| formula | space group | system | functional | result | measured |
|---|---|---|---|---|---|
| PbHg$_{2}$SeTe$_{2}$ | I4/mmm | - | DFT (PBEsol) | elastic modulus C$_{33}$ 76.00 GPa; elastic modulus C$_{44}$ 13.27 GPa; ν$_{H}$ 0.338; longitudinal sound velocity v$_{l}$ (polycrystalline) 2.918 km/s; polycrystalline transverse sound velocity 1.444 km/s; Debye temperature Θ$_{D}$ from the average sound velocity 159.9 K | - |
| Ti$_{3}$ZrBi$_{2}$P$_{2}$ | P3m1 | - | DFT (PBEsol) | elastic modulus C$_{33}$ 178.9 GPa; elastic modulus C$_{44}$ 105.6 GPa; ν$_{H}$ 0.260; longitudinal sound velocity v$_{l}$ (polycrystalline) 5.091 km/s; polycrystalline transverse sound velocity 2.898 km/s; Debye temperature Θ$_{D}$ from the average sound velocity 359.4 K | - |
| MoCoGaC | P$\bar{3}$m1 | - | DFT (PBEsol) | elastic modulus C$_{33}$ 328.6 GPa; elastic modulus C$_{44}$ 105.4 GPa; ν$_{H}$ 0.295; longitudinal sound velocity v$_{l}$ (polycrystalline) 6.276 km/s; polycrystalline transverse sound velocity 3.386 km/s; Debye temperature Θ$_{D}$ from the average sound velocity 497.6 K | - |
| Nb2SSe3 | P3m1 | - | r2SCAN+D3(BJ) | elastic modulus C$_{33}$ 53.06 GPa; elastic modulus C$_{44}$ 6.54 GPa; ν$_{H}$ 0.298 | - |
| TiNbMo$_{6}$ | P4/mmm | - | DFT (PBEsol) | elastic modulus C$_{33}$ 431.0 GPa; elastic modulus C$_{44}$ 80.87 GPa; ν$_{H}$ 0.322; longitudinal sound velocity v$_{l}$ (polycrystalline) 6.299 km/s; polycrystalline transverse sound velocity 3.226 km/s; Debye temperature Θ$_{D}$ from the average sound velocity 431.4 K | - |
| Hf$_{3}$VC$_{3}$N | R3m | - | DFT (PBEsol) | elastic modulus C$_{33}$ 502.5 GPa; elastic modulus C$_{44}$ 212.7 GPa; ν$_{H}$ 0.203; longitudinal sound velocity v$_{l}$ (polycrystalline) 6.692 km/s; polycrystalline transverse sound velocity 4.084 km/s; Debye temperature Θ$_{D}$ from the average sound velocity 600.9 K | - |
| GaB3N3As | P3m1 | - | DFT (PBEsol) | elastic modulus C$_{33}$ 588.5 GPa; elastic modulus C$_{44}$ 123.8 GPa; ν$_{H}$ 0.276; empirical-model Hv 17.16 GPa; longitudinal sound velocity v$_{l}$ (polycrystalline) 8.579 km/s; polycrystalline transverse sound velocity 4.770 km/s | - |
| Nb3CrAl2Si2 | P3m1 | - | DFT (PBEsol) | elastic modulus C$_{33}$ 190.5 GPa; elastic modulus C$_{44}$ 134.4 GPa; ν$_{H}$ 0.320; longitudinal sound velocity v$_{l}$ (polycrystalline) 6.208 km/s; polycrystalline transverse sound velocity 3.193 km/s; Debye temperature Θ$_{D}$ from the average sound velocity 418.3 K | - |
| La$_{2}$CoIn$_{8}$ | P4/mmm | - | HSE06 hybrid DFT | elastic modulus C$_{33}$ 116.9 GPa; elastic modulus C$_{44}$ 35.09 GPa; ν$_{H}$ 0.251; longitudinal sound velocity v$_{l}$ (polycrystalline) 3.836 km/s; polycrystalline transverse sound velocity 2.213 km/s; Debye temperature Θ$_{D}$ from the average sound velocity 251.4 K | - |
| MgCd2HgS4 | P3m1 | on the lattice of MgCd2HgSe4 | HSE06 hybrid DFT | elastic modulus C$_{33}$ 64.38 GPa; elastic modulus C$_{44}$ 18.24 GPa; ν$_{H}$ 0.233; longitudinal sound velocity v$_{l}$ (polycrystalline) 3.722 km/s; polycrystalline transverse sound velocity 2.196 km/s; Debye temperature Θ$_{D}$ from the average sound velocity 237.2 K | - |
| SrScNi2Ga2 | P-3m1 | - | DFT (PBEsol) | elastic modulus C$_{33}$ 97.37 GPa; elastic modulus C$_{44}$ 17.78 GPa; ν$_{H}$ 0.342; longitudinal sound velocity v$_{l}$ (polycrystalline) 4.297 km/s; polycrystalline transverse sound velocity 2.106 km/s; Debye temperature Θ$_{D}$ from the average sound velocity 265.7 K | - |
| Ba$_{2}$CuO$_{2}$F | R$\bar{3}$m | - | DFT (PBEsol) | elastic modulus C$_{33}$ 50.41 GPa; elastic modulus C$_{44}$ 13.29 GPa; ν$_{H}$ 0.377; longitudinal sound velocity v$_{l}$ (polycrystalline) 3.640 km/s; polycrystalline transverse sound velocity 1.620 km/s; Debye temperature Θ$_{D}$ from the average sound velocity 197.1 K | - |
| KGaGeO$_{4}$ | I$\bar{4}$ | - | r2SCAN meta-GGA | elastic modulus C$_{33}$ 51.22 GPa; elastic modulus C$_{44}$ 17.20 GPa; ν$_{H}$ 0.297; longitudinal sound velocity v$_{l}$ (polycrystalline) 4.643 km/s; polycrystalline transverse sound velocity 2.495 km/s; Debye temperature Θ$_{D}$ from the average sound velocity 328.4 K | - |
| Tl$_{3}$ClBr$_{2}$ | P$\bar{3}$m1 | - | DFT (PBEsol) | elastic modulus C$_{33}$ 25.51 GPa; elastic modulus C$_{44}$ 14.76 GPa; ν$_{H}$ 0.347; longitudinal sound velocity v$_{l}$ (polycrystalline) 2.191 km/s; polycrystalline transverse sound velocity 1.060 km/s; Debye temperature Θ$_{D}$ from the average sound velocity 109.4 K | - |
| TaCu$_{2}$Al | P4/mmm | - | DFT (PBEsol) | elastic modulus C$_{33}$ 203.5 GPa; elastic modulus C$_{44}$ 127.0 GPa; ν$_{H}$ 0.315; longitudinal sound velocity v$_{l}$ (polycrystalline) 5.080 km/s; polycrystalline transverse sound velocity 2.643 km/s; Debye temperature Θ$_{D}$ from the average sound velocity 368.8 K | - |
| Ba5Sn | P4/mmm | - | r2SCAN meta-GGA | elastic modulus C$_{33}$ 12.63 GPa; elastic modulus C$_{44}$ 7.23 GPa; ν$_{H}$ 0.328; longitudinal sound velocity v$_{l}$ (polycrystalline) 2.076 km/s; polycrystalline transverse sound velocity 1.051 km/s; Debye temperature Θ$_{D}$ from the average sound velocity 91.14 K | - |
| LaF$_{3}$ (lanthanum trifluoride) | P6$_{3}$/m | - | DFT (PBEsol) | elastic modulus C$_{33}$ 146.1 GPa; elastic modulus C$_{44}$ 34.94 GPa; ν$_{H}$ 0.316; longitudinal sound velocity v$_{l}$ (polycrystalline) 4.091 km/s; polycrystalline transverse sound velocity 2.122 km/s; Debye temperature Θ$_{D}$ from the average sound velocity 279.8 K | LaF3 (P-3c1): Poisson's ratio 0.32; LaF3 (hexagonal, P-3c1): Debye temperature 392 K |
| wurtzite MgS | P63mc | started as wurtzite | r2SCAN meta-GGA | elastic modulus C$_{33}$ 89.08 GPa; elastic modulus C$_{44}$ 20.18 GPa; total energy with respect to the P63mc structure -7.89 meV per atom; ν$_{H}$ 0.344; longitudinal sound velocity v$_{l}$ (polycrystalline) 6.556 km/s; polycrystalline transverse sound velocity 3.195 km/s | - |
| LaSrO2Br | I4mm | - | DFT (PBEsol) | elastic modulus C$_{33}$ 47.70 GPa; elastic modulus C$_{44}$ 0.51 GPa; ν$_{H}$ 0.363 | - |
| Ti8Fe3Ag | P4/mmm | - | r2SCAN meta-GGA | elastic modulus C$_{33}$ 218.1 GPa; elastic modulus C$_{44}$ 72.94 GPa; ν$_{H}$ 0.287; longitudinal sound velocity v$_{l}$ (polycrystalline) 6.300 km/s; polycrystalline transverse sound velocity 3.445 km/s; Debye temperature Θ$_{D}$ from the average sound velocity 465.6 K | - |
| B$_{2}$PSb | I$\bar{4}$2d | - | r2SCAN meta-GGA | elastic modulus C$_{33}$ 262.0 GPa; elastic modulus C$_{44}$ 149.3 GPa; ν$_{H}$ 0.142; empirical-model Hv 19.12 GPa; longitudinal sound velocity v$_{l}$ (polycrystalline) 7.798 km/s; polycrystalline transverse sound velocity 5.037 km/s | - |
| K$_{5}$AgAs$_{2}$ | R$\bar{3}$m | - | r2SCAN meta-GGA | elastic modulus C$_{33}$ 49.55 GPa; elastic modulus C$_{44}$ 3.97 GPa; ν$_{H}$ 0.319; longitudinal sound velocity v$_{l}$ (polycrystalline) 3.249 km/s; polycrystalline transverse sound velocity 1.675 km/s; Debye temperature Θ$_{D}$ from the average sound velocity 175.4 K | - |
| La$_{5}$CSe$_{4}$ | I4 | - | DFT (PBEsol) | elastic modulus C$_{33}$ 165.1 GPa; elastic modulus C$_{44}$ 25.66 GPa; ν$_{H}$ 0.277; longitudinal sound velocity v$_{l}$ (polycrystalline) 4.452 km/s; polycrystalline transverse sound velocity 2.471 km/s; Debye temperature Θ$_{D}$ from the average sound velocity 276.5 K | - |
| ZrScZn4 | P63mc | - | r2SCAN meta-GGA | elastic modulus C$_{33}$ 186.2 GPa; elastic modulus C$_{44}$ 61.12 GPa; ν$_{H}$ 0.252; longitudinal sound velocity v$_{l}$ (polycrystalline) 5.244 km/s; polycrystalline transverse sound velocity 3.019 km/s; Debye temperature Θ$_{D}$ from the average sound velocity 392.3 K | - |
| SrMgAg$_{5}$ | I$\bar{4}$m2 | - | HSE06 hybrid DFT | elastic modulus C$_{33}$ 103.6 GPa; elastic modulus C$_{44}$ 17.79 GPa; ν$_{H}$ 0.347; longitudinal sound velocity v$_{l}$ (polycrystalline) 3.368 km/s; polycrystalline transverse sound velocity 1.632 km/s; Debye temperature Θ$_{D}$ from the average sound velocity 196.9 K | - |
| CaAu$_{3}$Ni$_{2}$ | P6/mmm | at the lattice parameters of BaAu$_{3}$Ni$_{2}$ | r2SCAN meta-GGA | elastic modulus C$_{33}$ 170.6 GPa; elastic modulus C$_{44}$ 45.62 GPa; largest local magnetic moment (spin contribution) 0.329 μB; ν$_{H}$ 0.326; longitudinal sound velocity v$_{l}$ (polycrystalline) 3.423 km/s; polycrystalline transverse sound velocity 1.741 km/s | - |
| AgSc2CSn | P4/mmm | on the lattice of MgSc2CSn | DFT (PBEsol) | elastic modulus C$_{33}$ 184.2 GPa; elastic modulus C$_{44}$ 49.07 GPa; ν$_{H}$ 0.259; longitudinal sound velocity v$_{l}$ (polycrystalline) 5.364 km/s; polycrystalline transverse sound velocity 3.058 km/s; Debye temperature Θ$_{D}$ from the average sound velocity 388.2 K | - |
| Sc$_{4}$Ag$_{2}$AuAl | R$\bar{3}$m | - | DFT (PBEsol) | elastic modulus C$_{33}$ 174.6 GPa; elastic modulus C$_{44}$ 32.68 GPa; ν$_{H}$ 0.334; longitudinal sound velocity v$_{l}$ (polycrystalline) 4.615 km/s; polycrystalline transverse sound velocity 2.304 km/s; Debye temperature Θ$_{D}$ from the average sound velocity 287.4 K | - |
| CsKGe2Sb2 | P3m1 | - | DFT (PBEsol) | elastic modulus C$_{33}$ 45.74 GPa; elastic modulus C$_{44}$ 16.52 GPa; median optical transition energy 2.681 eV; ν$_{H}$ 0.250; longitudinal sound velocity v$_{l}$ (polycrystalline) 3.270 km/s; polycrystalline transverse sound velocity 1.887 km/s | - |
| LiO$_{2}$Cl | P4$_{2}$/ncm | - | rev-vdW-DF2 | elastic modulus C$_{33}$ 24.43 GPa; elastic modulus C$_{44}$ 4.44 GPa; ν$_{H}$ 0.341 | - |
| Ca2LiGa3Al4 | P-4m2 | on the lattice of Ca2CuGa3Al4 | HSE06 hybrid DFT | elastic modulus C$_{33}$ 146.0 GPa; elastic modulus C$_{44}$ 47.41 GPa; ν$_{H}$ 0.219; longitudinal sound velocity v$_{l}$ (polycrystalline) 6.000 km/s; polycrystalline transverse sound velocity 3.598 km/s; Debye temperature Θ$_{D}$ from the average sound velocity 440.0 K | - |
| Cd$_{4}$Ag$_{4}$Bi$_{3}$Sb | I4mm | at the lattice parameters of Mg$_{4}$Ag$_{4}$Bi$_{3}$Sb | r2SCAN meta-GGA | elastic modulus C$_{33}$ 98.93 GPa; elastic modulus C$_{44}$ 7.00 GPa; ν$_{H}$ 0.430; longitudinal sound velocity v$_{l}$ (polycrystalline) 2.973 km/s; polycrystalline transverse sound velocity 1.045 km/s; Debye temperature Θ$_{D}$ from the average sound velocity 123.8 K | - |